Q: What does HSE06-D3(BJ)//r²SCAN+rVV10 give for a neutral In atom on Ge's site in Ge(001)-(2×1):H (1.28 nm² cell) (remark: r2SCAN+rVV10 missed its lab check)?
A: The E_seg(9→1), top layer, negative = favourable is -0.08 eV, the E(layer 2) − E(layer 9) is -0.06 eV, the E_seg(9→3), inter-row site, negative = favourable is -0.36 eV, the segregation energy to the 3rd atomic layer from the 9th, under a dimer row (negative = energetically favored) is 0.34 eV, the layer-9-to-layer-4 segregation energy, inter-row position, negative values favour segregation is -0.15 eV and the segregation energy from the ninth to the fourth atomic layer (under a dimer row), negative if favourable is 0.30 eV.

Task: estimate the rev-vdW-DF2//r²SCAN+rVV10 result for a neutral S atom on Ge's site in Ge(001)-(2×1):H (1.28 nm² cell) (remark: r2SCAN+rVV10 missed its lab check; includes a rearrangement of the surface).
Answer: E_seg(9→1), top layer, negative = favourable -0.94 eV, E_seg(9→3), inter-row site, negative = favourable -0.12 eV and segregation energy to the 3rd atomic layer from the 9th, under a dimer row (negative = energetically favored) -0.63 eV

Task: estimate the rev-vdW-DF2//r²SCAN+rVV10 result for a neutral N atom on Ge's site in clean Ge(001)-(2×1) surface, ε_xx = ε_yy = −3.0% (1.20 nm² cell) (remark: r2SCAN+rVV10 missed its lab check; may include the trapping of the dopant's carrier).
Answer: E_seg(9→1), top layer, negative = favourable -1.79 eV, layer-9-to-layer-4 segregation energy, inter-row position, negative values favour segregation 0.00 eV, segregation energy from the ninth to the fourth atomic layer (under a dimer row), negative if favourable -0.75 eV and segregation energy from the ninth to the sixth atomic layer, negative if favourable -0.12 eV

Task: estimate the RPBE//r²SCAN+rVV10 result for a neutral Bi atom on Si's site in clean Si(001)-(2×1) surface, ε_xx = ε_yy = +3.0% (2.51 nm² cell) (remark: r2SCAN+rVV10 missed its lab check; a bare dimer is flat rather than buckled in some state; a structure isn't fully relaxed; on this stretched face a flat dimer may be lower; the reference has a trapped carrier, so it depends on that one's depth).
Answer: E_seg(9→1), top layer, negative = favourable -1.95 eV